Calculated properties

formula, symmetry, case, method, result
ordered In0.5Al0.5Au, P4/mmm, -, HSE06, electronic DOS in a window of about ±0.2 eV centered on the Fermi energy 0.324 states/eV per atom; ⟨vF⟩ 11.34 10⁵ m/s
CaGe, Cmcm, ε_biax = -3% in the (001) plane, PBEsol, electronic DOS in a window of about ±0.2 eV centered on the Fermi energy 0.430 states/eV per atom; ⟨vF⟩ 3.829 10⁵ m/s; strain energy per atom 15.80 meV atom⁻¹; average in-plane stress (σxx + σyy)/2 (tensile > 0) -3.723 GPa
NiV, P21/m, "uniaxial [010] strain of +1.6%, laterally clamped", LDA, electronic DOS in a window of about ±0.2 eV centered on the Fermi energy 1.264 states/eV per atom; ⟨vF⟩ 2.458 10⁵ m/s; strain energy per atom 3.783 meV atom⁻¹; stress along the uniaxial loading direction (positive for tension) 6.411 GPa
Al2LaNi2Sc, P-3m1, -, PBEsol, electronic DOS in a window of about ±0.2 eV centered on the Fermi energy 0.802 states/eV per atom; polycrystalline shear modulus in the Voigt-Reuss-Hill approximation 17.89 GPa; Hill Young's modulus EH 50.16 GPa; second-order elastic constant C11 152.7 GPa; second-order elastic constant C12 91.84 GPa; second-order elastic constant C13 51.84 GPa
CaCu4P2, R-3m, -, LDA, electronic DOS in a window of about ±0.2 eV centered on the Fermi energy 0.207 states/eV per atom
AgCaMgY, F-43m, +3.6% [110] uniaxial strain, LDA, electronic DOS in a window of about ±0.2 eV centered on the Fermi energy 0.782 states/eV per atom; ⟨vF⟩ 3.936 10⁵ m/s
MgSn, P-6m2, constrained to the InSn lattice, rMS-RPBEl, electronic DOS in a window of about ±0.2 eV centered on the Fermi energy 0.483 states/eV per atom
HgSnTe4Zn2, C2/m, -, r2SCAN+SOC, electronic DOS in a window of about ±0.2 eV centered on the Fermi energy 0.210 states/eV per atom
BaMgPt2Zn, I-4m2, -, r2SCAN, electronic DOS in a window of about ±0.2 eV centered on the Fermi energy 0.332 states/eV per atom; directionally averaged bare plasma frequency 3.927 eV; in-plane Drude plasma frequency 3.912 eV; intraband plasma energy for polarisation parallel to the c axis 3.956 eV; direction-averaged ρλ 21.28 10⁻¹⁶ Ω m²; basal-plane ρλ 21.62 10⁻¹⁶ Ω m²
Ti3Al, Pm-3m, on the lattice of Ti3In, PBEsol, electronic DOS in a window of about ±0.2 eV centered on the Fermi energy 1.087 states/eV per atom; directionally averaged bare plasma frequency 3.045 eV; direction-averaged ρλ 13.14 10⁻¹⁶ Ω m²
BaCuIr2, R3m, ε_biax = -2.4% in the (0001) plane, r2SCAN, electronic DOS in a window of about ±0.2 eV centered on the Fermi energy 0.955 states/eV per atom; ⟨vF⟩ 2.771 10⁵ m/s; strain energy per atom 31.91 meV atom⁻¹; average in-plane stress (σxx + σyy)/2 (tensile > 0) -9.646 GPa
GeRuV, P-6m2, constrained to the NbRuGe lattice, HSE12s, electronic DOS in a window of about ±0.2 eV centered on the Fermi energy 0.557 states/eV per atom; ⟨vF⟩ 5.029 10⁵ m/s
Mo2SbTi, Ama2, -, PBEsol, electronic DOS in a window of about ±0.2 eV centered on the Fermi energy 0.540 states/eV per atom; polycrystalline shear modulus in the Voigt-Reuss-Hill approximation 105.5 GPa; Hill Young's modulus EH 270.5 GPa; VRH Poisson's ratio 0.282; polycrystalline longitudinal elastic wave velocity vl 6.124 km s⁻¹; transverse sound velocity vt of the polycrystalline aggregate 3.373 km s⁻¹
MnNi7, Fm-3m, -, OFR2, electronic DOS in a window of about ±0.2 eV centered on the Fermi energy 1.056 states/eV per atom; spin polarisation of the electronic states near the Fermi level -61.39 %; largest single-site spin moment (m_max) 3.394 Bohr magnetons
La4N3, Pm-3m, constrained to the Y4N3 lattice, SCAN+rVV10, electronic DOS in a window of about ±0.2 eV centered on the Fermi energy 0.348 states/eV per atom
CdPtSc, I4mm, constrained to the ScPtAu lattice, HSE06, electronic DOS in a window of about ±0.2 eV centered on the Fermi energy 0.215 states/eV per atom; ⟨vF⟩ 7.663 10⁵ m/s